First-principles data

r2SCAN meta-GGA run on NiAl in Pm-3m, Pt migration by the vacancy mechanism, on Al's site, paired with a vacancy of Al (remark: not checked against measurements) finished: binding energy of the solute–vacancy pair (positive values mean binding) = 0.35 eV
r2SCAN meta-GGA run on cubic CoSi2 in Fm-3m, copper diffusing by the vacancy mechanism, substitutional on the Co site, paired with V_Co (remark: not checked against measurements) finished: binding energy of the solute–vacancy pair (positive values mean binding) = -0.02 eV
PBEsol on r2SCAN geometries run on cubic TiC in Fm-3m, zinc diffusing by the vacancy mechanism, substitutional on the C site, paired with V_C (remark: not checked against measurements) finished: binding energy of the solute–vacancy pair (positive values mean binding) = 0.10 eV
RPBE on r2SCAN geometries run on cubic Al3Sc in Pm-3m, palladium diffusing by the vacancy mechanism, substitutional on the Al site, paired with V_Al (remark: not checked against measurements) finished: binding energy of the solute–vacancy pair (positive values mean binding) = -0.09 eV
optB86b-vdW on r2SCAN geometries run on CuAl2 in I4/mcm, Ti migration by the vacancy mechanism, on Al's site, paired with a vacancy of Al (remark: not checked against measurements) finished: binding energy of the solute–vacancy pair (positive values mean binding) = 0.72 eV
PBEsol on r2SCAN geometries run on tetragonal TiAl3 in I4/mmm, magnesium diffusing by the vacancy mechanism, substitutional on the Al site, paired with V_Al (remark: not checked against measurements; the host rearranges differently round the pair and the lone vacancy) finished: binding energy of the solute–vacancy pair (positive values mean binding) = 0.44 eV
optB86b-vdW on r2SCAN geometries run on tetragonal WSi2 in I4/mmm, aluminum diffusing by the vacancy mechanism, substitutional on the Si site, paired with V_Si (remark: not checked against measurements; may not be converged with the cell's size) finished: binding energy of the solute–vacancy pair (positive values mean binding) = -0.18 eV
RPBE on r2SCAN geometries run on MoN in Pnma, Ti migration by the vacancy mechanism, on Mo's site, paired with a vacancy of Mo, axes b < c < a (remark: not checked against measurements; the perfect host can distort, which makes this less sure) finished: binding energy of the solute–vacancy pair (positive values mean binding) = 0.14 eV